Computed values

formula; space group; functional; unscreened intraband plasma energy [eV]; lowest-energy plasmon [eV]; plasmonic quality factor −ε_1/ε_2 at 633 nm; solar absorptance of an opaque sample [%]; VLT (10 nm film) [%]; width of the energy range where the principal components of Re ε differ in sign [eV]
Pt2TaGa; P4/mmm, No. 123; r²SCAN; 5.94; 14.94; 0.23; 38; 29; 0.00